Within BEEF-vdW, double perovskite Ba₂ZnWO₆ is found to have a lowest ω_opt(Γ) (< 0 if imaginary) of 99.77 cm-1. Within HSE06, Au1 Hf1 Pt2 (No. 123) (lattice fixed to that of HfPt₂Ni) is found to have a lowest ω_opt(Γ) (< 0 if imaginary) of 115.5 cm-1. Co1 P2 Ru1 Sc1 (No. 119) was studied in GGA-PBEsol, where its lowest ω_opt(Γ) (< 0 if imaginary) equals 144.5 cm-1, its phonon-limited basal-plane resistivity at 300 K equals 27.11 μΩ-cm, its ρ_ph(300 K) along c equals 12.09 μΩ-cm, its electron-phonon coupling constant λ equals 0.336 and its electronic mean free path ℓ at 300 K equals 7.525 nm. Pd3 Pt1 Sn4 (No. 6) was studied in PET-MAD-S 1.6 (machine-learned potential), where its lowest ω_opt(Γ) (< 0 if imaginary) equals 68.09 cm-1.